Calculations on Ge$_{2}$Ni$_{2}$Pt$_{4}$Si (space group Amm2) (-2% (001) biaxial strain) with PET-OMat-S (machine-learned potential) yield a V/N of 14.2 Å³/atom. With r2SCAN, we obtain for AgTh$_{2}$ (space group I4/mcm) (at the lattice parameters of Th$_{2}$Cu) (remark: without LO-TO splitting) a highest optical phonon frequency at Γ of 174 cm-1. With PBE, we obtain for B$_{2}$CSiZn (space group Pmn2$_{1}$) (at 4.5 GPa) a D(E) averaged from about 0.2 eV below to about 0.2 eV above E$_{F}$ of 0.131 states/eV per atom. With r²SCAN+D3(BJ), we obtain for chalcopyrite magnesium germanium arsenide a directionally averaged hole effective mass (harmonic mean) of 0.199 m₀, a polycrystalline shear modulus in the Voigt-Reuss-Hill approximation of 29.57 GPa, a VRH Young's modulus of 76.70 GPa, a second-order elastic constant C$_{11}$ of 95.72 GPa and a second-order elastic constant C$_{12}$ of 46.92 GPa.